{"compound": "Al3Zr", "space_group": "Pm-3m", "system": "0.2 at.% excess Zr", "method": "RPBE + transition-state theory with r2SCAN vibrations", "remark": "the same calculation in r2SCAN missed its lab check on diffusion in compounds; a lower path may exist", "activation energy for net-transport (not tracer) diffusion of Zr at 300 °C [eV]": 1.30, "base-10 logarithm of the net-transport diffusion coefficient of zirconium, as distinct from its tracer value, in cm²/s at 100 °C": -23.1, "base-10 logarithm of the net-transport diffusion coefficient of zirconium, as distinct from its tracer value, in cm²/s at 300 °C": -17.0, "base-10 logarithm of the net-transport diffusion coefficient of zirconium, as distinct from its tracer value, in cm²/s at 400 °C": -15.3}
{"compound": "orthorhombic ZrAl", "space_group": "No. 63", "system": "stoichiometric composition", "method": "PBEsol + transition-state theory with r2SCAN vibrations", "remark": "the same calculation in r2SCAN missed its lab check on diffusion in compounds; a lower path may exist", "Arrhenius activation energy of the c-axis mass-transport diffusion coefficient of Zr (not the tracer coefficient) at 300 °C [eV]": 3.81, "log10 D_Zr (cm²/s) at 100 °C, ∥ c, net transport, not tracer": -52.8, "log10 D_Zr (cm²/s) at 300 °C, ∥ c, net transport, not tracer": -34.8, "log10 D_Zr (cm²/s) at 400 °C, ∥ c, net transport, not tracer": -29.9}
{"compound": "orthorhombic ZrSi2", "space_group": "No. 63", "system": "0.2 at.% Zr-rich", "method": "PBEsol + transition-state theory with r2SCAN vibrations", "remark": "the same calculation in r2SCAN missed its lab check on diffusion in compounds; a lower path may exist", "Arrhenius activation energy of the c-axis mass-transport diffusion coefficient of Zr (not the tracer coefficient) at 300 °C [eV]": 2.04, "log10 D_Zr (cm²/s) at 100 °C, ∥ c, net transport, not tracer": -32.0, "log10 D_Zr (cm²/s) at 300 °C, ∥ c, net transport, not tracer": -22.3, "log10 D_Zr (cm²/s) at 400 °C, ∥ c, net transport, not tracer": -19.6}
{"compound": "ZrSi", "space_group": "Cmcm", "system": "0.2 at.% excess Si", "method": "r2SCAN + transition-state theory with r2SCAN vibrations", "remark": "this method missed its lab check on diffusion in compounds; a lower path may exist", "Arrhenius activation energy of the c-axis mass-transport diffusion coefficient of Zr (not the tracer coefficient) at 300 °C [eV]": 3.15, "log10 D_Zr (cm²/s) at 100 °C, ∥ c, net transport, not tracer": -47.9, "log10 D_Zr (cm²/s) at 300 °C, ∥ c, net transport, not tracer": -33.1, "log10 D_Zr (cm²/s) at 400 °C, ∥ c, net transport, not tracer": -28.9, "pre-exponential factor of the net-transport (non-tracer) diffusion coefficient of Zr along the c axis [cm²/s]": 4e-06, "activation volume of the non-tracer, net-transport diffusivity of Zr in the [001] direction [atomic volumes]": 1.04}
{"compound": "hexagonal Zr4Al3", "space_group": "No. 191", "system": "0.2 at.% Zr-rich", "method": "r2SCAN + transition-state theory with r2SCAN vibrations", "remark": "this method missed its lab check on diffusion in compounds; leaves out a mechanism that could be faster; uses lower magnetic states in which it wasn't relaxed; a lower path may exist", "activation energy for net-transport (non-tracer) diffusion of Zr in the basal plane at 300 °C [eV]": 2.44, "log10 D of Zr (D in cm²/s, net transport, not tracer) at 100 °C, perpendicular to the c axis": -38.9, "log10 D of Zr (D in cm²/s, net transport, not tracer) at 300 °C, perpendicular to the c axis": -27.4, "log10 D of Zr (D in cm²/s, net transport, not tracer) at 400 °C, perpendicular to the c axis": -24.2, "pre-exponential factor of the net-transport (non-tracer) diffusion coefficient of Zr in the basal plane [cm²/s]": 1e-06, "V_a of basal-plane D_Zr (net-transport diffusivity, not tracer) [atomic volumes]": 0.65}